1. monoclinic HfO2, interstitial W atom (W_i), charge +2, atom: Hf with 7 O at 2.04 to 2.31 Å and 1 W at 2.55 Å, 2.5 Å from the defect: r2SCAN QTAIM atomic charge of Hf in the ground state 2.42 e, Δq_Bader(Hf) relative to the pristine bulk -0.23 e
2. TiN(001)/m-HfO2(010)/TiN(001) stack, Hf atom (bonded to 4 O at 2.02 to 2.30 Å, 1 C at 2.06 Å and 1 N at 2.19 Å; bonded to the added C; 2.3 Å into the monoclinic HfO2(010) from the electrode's outer plane) at C on O's site (2.2 Å into the monoclinic HfO2(010) from the electrode's outer plane) in a stack: r2SCAN (remark: one small model of the interface; the stack has a lower, rebuilt form; includes a wider rearrangement of the stack) hafnium net charge from Bader partitioning of the ground-state density 2.47 e, on-site electron population difference, core-hole state minus ground state, in bands within ~1 eV of EF 0.30
3. α-cristobalite SiO2 (101) with silanol number αOH = 4.9 nm⁻² (single silanols), Hf atom (in C6H20HfLaN3O2; bonded to O and 3 N) of the adsorbed product of the step La-O-H* + Hf(NMe2)4 → La-O-Hf(NMe2)3* + HNMe2 (earlier: LaCp3 binds at O-H and loses Cp as CpH, then H2O replaces the grafted group's Cp with OH, releasing CpH (twice)), coverage 0.61 per nm²: r2SCAN on r2SCAN+rVV10 geometries (remark: the product may have lower forms; less sure, as electrons probably drifted into a level that the hole pulls down) final-state partial charge on Hf from Bader analysis, including the charge of the core hole 2.37 e, adsorbate Bader electron gain in the core-hole state (overstates charge transfer) 0.10
4. monoclinic HfZrO4 [Pc], Pt replacing Hf (Pt_Hf), polar orthorhombic phase, Hf and Zr in alternate (001) planes, charge -2: r2SCAN Bader charge of one Hf atom 3.7 Å from the defect center 2.65 e, mean Bader charge on 2 Zr atoms at 4.1 Å from the defect centre 2.66 e, Bader charge of one Zr atom 4.3 Å from the defect center 2.64 e